- α-alumina in No. 167, Zn_Al, charge 0, spin 1/2, about C1 symmetry: HSE06 N↑ − N↓ summed over all Al atoms -0.01 electrons, N↑ − N↓ summed over all O atoms 0.89 electrons, N↑ − N↓ summed over all Zn atoms 0.13 electrons